DFT results

Formula	Space group	Functional	Result
InAu₂Sb	P1̄	DFT (PBEsol)	atomic volume 21.4 Å3/atom
AlB₄As₅	Imm2	MACE-MPA-0 (machine-learned potential)	softest optical mode frequency at q = 0 (negative if unstable) 88.01 cm^-1
In₄AlPSb₄	Imm2	DFT (PBEsol)	ΔEf -0.09 eV per atom
IrTi₄Al₅	P4/mmm	r2SCAN meta-GGA	K0 134 GPa